## Pb(OH)Cl (lead chloride hydroxide) in Pnma, (100) face, PbH-terminated, with O beneath
DFT (r2SCAN) results
surface relaxation Δz of the outer Pb atoms (relative to the slab center, outward positive): -0.21 Å
surface relaxation Δz of the outer H atoms (relative to the slab center, outward positive): -0.30 Å

## Cd2 O3 Zn1 in Imm2, (100) face, Cd2 O3 Zn1-terminated, with Cd2 O3 Zn1 beneath
DFT (r2SCAN) results
surface relaxation Δz of the outer Zn atoms (relative to the slab center, outward positive): -0.38 Å
surface relaxation Δz of the outer Cd atoms (relative to the slab center, outward positive): -0.14 Å

## Al2 Fe7 in P$\bar{3}$m1, (11$\bar{2}$0) face, Al2 Fe7-terminated, with Al2 Fe7 beneath
DFT (r2SCAN) results
surface relaxation Δz of the outer Al atoms (relative to the slab center, outward positive): 0.05 Å

## Mg1 Y2 Zn4 in C2/m, (010) face, Mg1 Y2 Zn4-terminated, with Mg1 Y2 Zn4 beneath
DFT (r2SCAN) results
surface relaxation Δz of the outer Y atoms (relative to the slab center, outward positive): 0.02 Å
surface relaxation Δz of the outer Mg atoms (relative to the slab center, outward positive): 0.06 Å
surface relaxation Δz of the outer Zn atoms (relative to the slab center, outward positive): 0.00 Å

## CeSb2 in Cmce, (110) surface, ending in CeSb2 over CeSb2
r2SCAN+rVV10 results
surface relaxation Δz of the outer Ce atoms (relative to the slab center, outward positive): -0.22 Å

## K1 S2 Sm1 in R$\bar{3}$m, (0001) face, terminated by half a plane of K, with S beneath
r2SCAN+rVV10 results
surface relaxation Δz of the outer K atoms (relative to the slab center, outward positive): -0.31 Å

## La2 O1 Se2 in Pnma, (100) face, Se-terminated, with La beneath
r2SCAN+rVV10 results
surface relaxation Δz of the outer Se atoms (relative to the slab center, outward positive): 0.08 Å

## Ba4 In1 O1 in Cmcm, (100) face, Ba4 In1 O1-terminated, with Ba4 In1 O1 beneath
r2SCAN+rVV10 results
surface relaxation Δz of the outer O atoms (relative to the slab center, outward positive): -0.16 Å
surface relaxation Δz of the outer In atoms (relative to the slab center, outward positive): -0.35 Å

## Ca2 In1 Ir2 in Immm, (001) face, Ca-terminated, with Ir$_2$In beneath
DFT (r2SCAN) results
surface relaxation Δz of the outer Ca atoms (relative to the slab center, outward positive): -0.17 Å

## Se3 Si2 Te1 Y6 in C2/m, (11$\bar{2}$) face, Se3 Si2 Te1 Y6-terminated, with Se3 Si2 Te1 Y6 beneath
r2SCAN+rVV10 results
surface relaxation Δz of the outer Se atoms (relative to the slab center, outward positive): 0.06 Å
surface relaxation Δz of the outer Si atoms (relative to the slab center, outward positive): 0.08 Å
surface relaxation Δz of the outer Te atoms (relative to the slab center, outward positive): 0.33 Å

## CaMgSi$_2$O$_6$ (calcium magnesium disilicate) in C2/c, (110) face, O-terminated, with Ca beneath
DFT (r2SCAN) results
surface relaxation Δz of the outer O atoms (relative to the slab center, outward positive): 0.04 Å

## Al5 Ba2 In1 Sr3 in P$\bar{6}$m2, (0001) face, terminated by half a plane of SrIn, with Ba beneath
DFT (r2SCAN) results
surface relaxation Δz of the outer Sr atoms (relative to the slab center, outward positive): 0.09 Å
surface relaxation Δz of the outer In atoms (relative to the slab center, outward positive): -0.50 Å